| Compound | Space group | Case | Theory | Remark | Result |
|---|---|---|---|---|---|
| RuAl | Pm-3m | Co on Al's site at the antiphase boundary on (110), with a shift of 1/2[1-11], after sliding sideways from the ideal structure | r2SCAN | not checked against measurements; this method probably overstates the magnetism | E_seg at the site nearest the fault plane, negative for binding -0.109 eV |
| P in place of one Ti atom 5.1 Å below the Si/Ti-terminated TiSi(210) surface | - | axes b < c < a, P relaxes off the site | BEEF-vdW on rescaled rev-vdW-DF2 geometries | the same calculation in rev-vdW-DF2 missed its lab check on pure metals | substitution energy E_sub with PH₃ gas minus 3/2 H₂ as the P reservoir and solid Ti as the Ti reservoir 3.41 eV |
| bulk tetragonal PbTiO₃ (space group P4mm) | - | at -2% biaxial strain in its (001) plane | r2SCAN+rVV10 | not checked against measurements | spontaneous polarization normal to (001) 110.5 μC/cm² |
| protolytic elimination of HF from MoO₂F₂ + N₂H₄ to form MoO₂(NH₂NH)F in the gas phase | - | - | transition-state theory with Eckart tunneling on CCSD(T)//ωB97X-D3(BJ) | the same calculation in ωB97M-V missed its lab check on rates; its basis overbinds saddles with such heavy atoms, so the barrier is probably too low | log10 k_HPL at 100 °C (k in cm³/molecule/s) -15.2; log10 k_HPL at 200 °C (k in cm³/molecule/s) -15.0; log10 k_HPL at 300 °C (k in cm³/molecule/s) -14.9; log10 k_HPL at 400 °C (k in cm³/molecule/s) -14.8 |
| fragmentation of gaseous SiI₃⁺ to SiI₂⁺ and a neutral I atom | - | - | ωB97M-V//ωB97X-D3(BJ) | not checked against measurements | E_diss at 0 K 2.92 eV |
| amorphous In-Ga-Zn-O (In:Ga:Zn = 2:1:1) | - | In atom (neighbours O at 2.11, 2.15, 2.16, 2.24, 2.34 and 2.53 Å; nearest metal Ga at 3.14 Å; 2.52 Å from the defect) at interstitial H (charge 0; as H on metal; nearest metals Zn at 1.7 Å, In at 2.5 Å, Ga at 2.6 Å, In at 2.7 Å and In at 2.7 Å) | r2SCAN | a learned potential made the glass; this method's Ga and In couplings were 30 to 70% too small in two measured radicals; the isotropic part lacks core polarization; this form is never the stable one in HSE06 | isotropic hyperfine constant A_iso of ¹¹⁵In -100 MHz; ¹¹⁵In A-tensor principal value (smallest by absolute value) -97.0 MHz; middle eigenvalue of the In-115 hyperfine matrix (ordered by magnitude) -102 MHz; ¹¹⁵In hyperfine interaction along the principal axis of strongest coupling -102 MHz |
| the gas-phase dissociative ionization e⁻ + Al(CF3) → Al + CF3⁺ + 2 e⁻ | - | - | ωB97M-V//ωB97X-D3(BJ) | not checked against measurements | 0 K thermochemical limit for the reaction 12.12 eV |
| gas-phase dissociative electron attachment e⁻ + Te(SiMe3)F → Te(SiMe3)⁻ + F | - | - | r2SCAN-D4//ωB97X-D3(BJ) | not checked against measurements | 0 K thermochemical limit for the reaction 1.25 eV |